DFT results

| formula | case | functional | remark | result |
|---|---|---|---|---|
| interstitial H atom near the interface of a HfSiO₄ layer on Si(001) | 0.1 Å into the Si from interface 2, the lower (001) face of Si against HfSiO4, bonded to 1 O at charge +1, bonded to 1 Si at charge -1 | TASK | one site in one model; a metastable level in HSE06; its rebonding leaves an atom further out short of a bond; the same calculation in HSE06 missed its lab check | thermodynamic charge-state transition energy (+1/0) from the top of the silicon valence band 0.58 eV; thermodynamic charge-state transition energy (0/-1) from the top of the silicon valence band 0.30 eV |
| W-for-Si substitution near the Si₄O₅N₂/Si(001) interface | z = 1.4 Å into a-Si₄O₅N₂ (z = 0 at interface 2), bonding neighbors: 1 N, 3 O | TASK | one site in one model; one charge is only metastable; includes a wider rearrangement of the stack; its rebonding leaves an atom further out short of a bond; the same calculation in HSE06 missed its lab check | thermodynamic charge-state transition energy (-1/-2) from the top of the silicon valence band 1.21 eV |
| P on Si's site near the interface of SiO2 on Si(001) (model 3) | at a depth of 7.7 Å in the Si from interface 1 | HISS | one site in one model; the same calculation in HSE06 missed its lab check | thermodynamic charge-state transition energy (+1/0) from the top of the silicon valence band 1.39 eV |
| Si vacancy decorated with 3 H atoms near the interface of Si₃N₄ on Si(001) | at a depth of 3.8 Å in the Si from interface 1 | TASK | one site in one model; the same calculation in HSE06 missed its lab check | thermodynamic charge-state transition energy (0/-1) from the top of the silicon valence band 0.74 eV |
| Hf on Si's site near the interface of HfO2 on Si(001) | 1.3 Å into the Si from interface 2, the lower (001) face of Si against HfO2, at a site bonded to 4 Si | HISS | one site in one model; includes a wider rearrangement of the stack; not converged with the cell's size; its depth differs with its charge | thermodynamic charge-state transition energy (+2/0) from the top of the silicon valence band 0.78 eV |